DFT results

ZrSSe in P3m1, sheet, 3 layers | r2SCAN+D3(BJ) | average nearest-neighbour interatomic distance: 2.606 Å | thickness between the outermost atoms: 15.06 Å | average interlayer spacing: 6.029 Å
Sn4As3 in R-3m, (10-11) surface, 7.0 Å film | PBEsol | average nearest-neighbour interatomic distance: 2.744 Å | slab thickness d between the centres of the outermost atoms: 5.941 Å | shortest interatomic distance d_min: 2.682 Å
orthorhombic ordered PbS₀.₆Se₀.₄ in No. 44, (100) slab, 6.4 Å slab | PBE | average nearest-neighbour interatomic distance: 2.699 Å | slab thickness d between the centres of the outermost atoms: 4.308 Å | shortest interatomic distance d_min: 2.526 Å
monoclinic AlGa₅P₆ in No. 8, (010) slab, 11.5 Å slab | PBEsol | average nearest-neighbour interatomic distance: 2.335 Å | slab thickness d between the centres of the outermost atoms: 10.06 Å | shortest interatomic distance d_min: 2.317 Å